- a-InGaZnO4 (cooling rate 270 K/ps), In atom (with a share of the trapped electrons; neighbours O at 2.07, 2.20, 2.33 and 2.39 Å; nearest metal In at 2.76 Å; 3.21 Å from the defect) at interstitial H (charge -1; as a hydroxyl; nearest metals In at 2.5 Å, In at 2.5 Å, In at 2.8 Å, Zn at 2.8 Å and In at 3.0 Å): HSE06 ΔSCF on r²SCAN geometries (remark: not checked against measurements; a learned potential made the glass; metals trap two of the electrons, and in HSE06 such forms are almost never as stable as charge +1; without the cell's charged background, about 0.2 eV higher per unit of positive charge) ΔBE(In 3d) relative to the In mean in the defect-free film -0.37 eV
- dried amorphous SiO2, with strained, exposed Si and 1.4 free OH per nm², band of the O-H stretch of OH bonded to Si (one mode per cell) at the reacting site before the step O-H* + SiMe3(NMe2) → O-SiMe3* + HNMe2, 1.5 nm² cell: DFT-PBEsol (remark: such values missed their lab check in r2SCAN+rVV10; one small patch, and a learned potential made the glass) harmonic vibrational frequency 3744 cm^-1
- Mo in Im-3m, No. 229, freestanding 0.75-nm-diameter nanowire oriented along the [100] direction, 9 atoms per unit cell: DFT-r2SCAN (remark: magnetic here, unlike the bulk, perhaps spuriously; functionals differ widely on its moments; another spin state competes) N(EF) 1.07 states/(eV atom)
- thermal ALD of Ru on Ru(0001) from RuF5, then SiH4, doses: 10 Pa for 2 s then 100 Pa for 10 s, with 5 s purges: a mean-field microkinetic model on optB88-vdW//rev-vdW-DF2 (worse than guessing on published processes) (remark: this model missed its lab check; some by-products' volatility is assumed) lowest deposition temperature within the ALD window, scanned from 50 to 400 °C 100 °C, upper bound of the ALD temperature window, 50–400 °C scan 400 °C
- hexafluorobutadiene adsorbed on fluorinated monoclinic HfO2(001), with 7.6 bridging F per nm², molecularly adsorbed at 0.95 per nm²: r²SCAN+rVV10 (remark: one of several forms of this termination; the surface is metastable, as it has a lower form; at best metastable, as a reacted form is lower in r2SCAN+rVV10) min. d(C–Hf), adsorbate C to surface Hf 2.42 Å, min. d(F–Hf), adsorbate F to surface Hf 2.35 Å, min. d(C–O), adsorbate C to surface O 1.35 Å, largest change in C-F bond length on adsorption 0.167 Å, largest change in C-C bond length on adsorption 0.163 Å
- thermal atomic layer deposition of Rh on Rh(111) using [RhCl(CO)2]2, O2 and NH3, pulsed in that order, doses: 10 Pa for 2 s then 100 Pa for 10 s then 100 Pa for 10 s, with 5 s purges: a mean-field microkinetic model on r²SCAN+rVV10//rev-vdW-DF2 (worse than guessing on published processes) (remark: this model missed its lab check; depends on steps whose barriers are unknown; the model has no sink for the precursor's carbon, so any that stays limits growth; the slab's lower magnetic state isn't used; no growth of Rh, with solid Rh2O3 favoured; that may be false, as this functional puts deposition too far uphill) net number of Rh atoms deposited per unit area per cycle at 100 °C 0.00 atoms/nm²